Calculated properties

Q: What does r²SCAN with HSE06 band edges give for PdIn deposited on InGaP2 (001) (remark: this method failed a lab check: a barrier's change between two contacts on one III–V crystal; this method failed a lab check: a barrier's change between two nitrides or other such compounds on Si or Ge)?
A: The electron barrier is 1.00 eV and the hole barrier is 0.730 eV.

Q: What does r²SCAN+rVV10 with HSE06 band edges give for an orthorhombic FeAl3Si2 (001) contact on defect chalcopyrite ZnIn2Te4 (100) (remark: this method failed a lab check: a barrier's change between two metals on one substrate)?
A: The electron barrier is 0.874 eV and the hole barrier is 0.572 eV.

Task: estimate the r²SCAN+rVV10 with HSE06 band edges result for I4/mcm Ir3Si(001) on Cmce Ta3I7(001) (remark: this method failed a lab check: a barrier's change between two metals on one substrate).
Answer: electron barrier 0.411 eV and hole barrier 0.832 eV

Task: estimate the r²SCAN+rVV10 with HSE06 band edges result for 1L-MoS2 supported on TaS2 (remark: this method failed a lab check: a barrier's change between two contacts, against spectra).
Answer: electron barrier 1.72 eV and hole barrier 0.362 eV

Task: estimate the r²SCAN with HSE06 band edges result for Rh deposited on Ge (001).
Answer: electron barrier 0.656 eV and hole barrier -0.00333 eV
Experimentally, Rh on Ge has a Schottky barrier for electrons of 0.4 eV (300 K, n-type).

Task: estimate the r²SCAN+rVV10 with HSE06 band edges result for a fcc Cu (111) contact on cubic SiC2N4 (111) (remark: this method failed a lab check: a barrier's change between two metals on one substrate).
Answer: electron barrier 2.69 eV and hole barrier 2.87 eV

Q: What does r²SCAN+rVV10 with HSE06 band edges give for a bcc Ta (100) contact on tetragonal CaMoO4 (001) (remark: this method failed a lab check: a barrier's change between two metals on one substrate)?
A: The electron barrier is 0.339 eV and the hole barrier is 4.48 eV.

Task: estimate the r²SCAN+rVV10 with HSE06 band edges result for P4/mmm MnIr(110) on P-3m1 Mg3Sb2(0001) (remark: this method failed a lab check: a barrier's change between two metals on one substrate).
Answer: electron barrier -0.0771 eV and hole barrier 0.595 eV

Q: What does r²SCAN+rVV10 with HSE06 band edges give for a cubic AcH2 (111) contact on hexagonal CdSe (10-10) (remark: this method failed a lab check: a barrier's change between two metals on one substrate)?
A: The electron barrier is -0.315 eV and the hole barrier is 1.77 eV.

Task: estimate the r²SCAN+rVV10 with HSE06 band edges result for 1L-MoSi2N4 supported on TiN (100) (remark: this method failed a lab check: a barrier's change between two contacts, against spectra).
Answer: electron barrier -0.0223 eV and hole barrier 2.40 eV

Task: estimate the r²SCAN+rVV10 with HSE06 band edges result for P4/mmm CoPt(001) on Pnna GeAsSe(001) (remark: this method failed a lab check: a barrier's change between two metals on one substrate).
Answer: electron barrier 1.30 eV and hole barrier 0.974 eV

Q: What does r²SCAN+rVV10 with HSE06 band edges give for a trigonal Ag2F (01-11) contact on cubic BeSe (110) (remark: this method failed a lab check: a barrier's change between two metals on one substrate)?
A: The electron barrier is 1.79 eV and the hole barrier is 1.54 eV.

Q: What does r²SCAN+rVV10 with HSE06 band edges give for a cubic HfN (100) contact on defect chalcopyrite ZnAl2Se4 (001) (remark: this method failed a lab check: a barrier's change between two metals on one substrate)?
A: The electron barrier is 0.805 eV and the hole barrier is 2.42 eV.

Task: estimate the r²SCAN+rVV10 with HSE06 band edges result for a rhombohedral As (0001) contact on chalcopyrite MgGeP2 (101), lattice match 2 (remark: this method failed a lab check: a barrier's change between two metals on one substrate).
Answer: electron barrier 1.23 eV and hole barrier 0.859 eV

Task: estimate the r²SCAN+rVV10 with HSE06 band edges result for Pm-3m TmIn3(100) on R-3m CuAlO2(01-12) (remark: this method failed a lab check: a barrier's change between two metals on one substrate; 4f levels left out).
Answer: electron barrier 1.17 eV and hole barrier 2.32 eV

Q: What does r²SCAN+rVV10 with HSE06 band edges give for a C15 PrMg2 (100) contact on tetragonal Cu2ZnSiTe4 (001) (remark: this method failed a lab check: a barrier's change between two metals on one substrate; 4f levels left out)?
A: The electron barrier is 0.216 eV and the hole barrier is 0.662 eV.

Q: What does r²SCAN+rVV10 with HSE06 band edges give for P6/mmm NdGa2(0001) on Cm ScAl3N4(010) [wurtzite (11-20)], fit 2 (remark: this method failed a lab check: a barrier's change between two metals on one substrate; 4f levels left out)?
A: The electron barrier is 2.02 eV and the hole barrier is 3.02 eV.

Task: estimate the r²SCAN+rVV10 with HSE06 band edges result for a tetragonal FePd (001) contact on tetragonal Ga2AsP (001) [zincblende (100)] (remark: this method failed a lab check: a barrier's change between two metals on one substrate).
Answer: electron barrier 1.49 eV and hole barrier 0.268 eV

Task: estimate the r²SCAN+rVV10 with HSE06 band edges result for Ag(111) on HfO2(−111) (baddeleyite structure).
Answer: electron barrier 1.86 eV

Q: What does r²SCAN with HSE06 band edges give for Sb deposited on Ge (001)?
A: The electron barrier is 0.421 eV and the hole barrier is 0.232 eV.

Q: What does r²SCAN+rVV10 with HSE06 band edges give for a fcc Pt (100) contact on monoclinic InGa3N4 (010) [wurtzite (11-20)] (remark: this method failed a lab check: a barrier's change between two metals on one substrate)?
A: The electron barrier is 0.682 eV and the hole barrier is 1.51 eV.

Task: estimate the r²SCAN+rVV10 with HSE06 band edges result for Fm-3m NdS(100) on Cmcm BaZnOS(010) (remark: this method failed a lab check: a barrier's change between two metals on one substrate; 4f levels left out).
Answer: electron barrier 0.0932 eV and hole barrier 3.28 eV

Q: What does r²SCAN+rVV10 with HSE06 band edges give for a tetragonal CrO2 (100) contact on chalcopyrite AgAlTe2 (110) (remark: this method failed a lab check: a barrier's change between two metals on one substrate)?
A: The electron barrier is 1.88 eV and the hole barrier is 0.0817 eV.

Task: estimate the r²SCAN+rVV10 with HSE06 band edges result for the Pd (111)–ZnGa2O4 (001) interface.
Answer: electron barrier 1.67 eV

Task: estimate the r²SCAN+rVV10 with HSE06 band edges result for a tetragonal W5Si3 (110) contact on orthorhombic Sc2Te3 (001) (remark: this method failed a lab check: a barrier's change between two metals on one substrate).
Answer: electron barrier 0.120 eV and hole barrier 0.209 eV

Q: What does r²SCAN+rVV10 with HSE06 band edges give for a trigonal TiSe2 (0001) contact on orthorhombic Zn2SnO4 (101) [spinel (111)] (remark: this method failed a lab check: a barrier's change between two metals on one substrate)?
A: The electron barrier is 1.76 eV and the hole barrier is 1.05 eV.

Task: estimate the r²SCAN+rVV10 with HSE06 band edges result for monolayer MoTe2 on HfSiS (remark: this method failed a lab check: a barrier's change between two contacts, against spectra).
Answer: electron barrier 1.00 eV and hole barrier 0.375 eV

Task: estimate the r²SCAN+rVV10 with HSE06 band edges result for a fcc Au (111) contact on cubic AlP (111)B, lattice match 2 (remark: this method failed a lab check: a barrier's change between two metals on one substrate).
Answer: electron barrier 0.846 eV and hole barrier 1.42 eV

Task: estimate the r²SCAN+rVV10 with HSE06 band edges result for a cubic SrHg (110) contact on cubic LaAlO3 (110) (remark: this method failed a lab check: a barrier's change between two metals on one substrate).
Answer: electron barrier 0.438 eV and hole barrier 4.43 eV

Task: estimate the r²SCAN+rVV10 with HSE06 band edges result for Pm-3m NiAl(110) on Pmn21 Cu3PSe4(010) (remark: this method failed a lab check: a barrier's change between two metals on one substrate).
Answer: electron barrier 0.607 eV and hole barrier 0.465 eV

Q: What does r²SCAN+rVV10 with HSE06 band edges give for a fcc Th (111) contact on rutile CoF2 (100) (remark: this method failed a lab check: a barrier's change between two metals on one substrate)?
A: The electron barrier is 1.75 eV and the hole barrier is 3.22 eV.

Q: What does r²SCAN+rVV10 with HSE06 band edges give for monolayer GaTe on Ti(11-20) (remark: the sheet didn't stay whole; this method failed a lab check: a barrier's change between two contacts, against spectra)?
A: The electron barrier is 1.20 eV and the hole barrier is 0.922 eV.